Simulation summary

TaRu3 in Pm-3m, (111) surface; RPBE; adsorption energy of N by RPBE: -1.12 eV; adsorption energy of O by RPBE: -0.90 eV; adsorption energy of N less that of O by RPBE: -0.21 eV
rhombohedral Ag1 Ga2 Te4 in R-3m; r2SCAN+rVV10; volume: 30 Å³ per atom
K2SrCu2Ge2Se6 in C2; derived from HSE06, and from the study of doping limits (r2SCAN+rVV10, against HSE06's band edges); span between the two doping limits: 0.59 eV
CoZn3 in P63/mmc, (0001) surface, slab: large; RPBE; adsorption energy of H by RPBE: -0.14 eV; adsorption energy of CH3 by RPBE: 1.13 eV; adsorption energy of H less that of CH3 by RPBE: -1.27 eV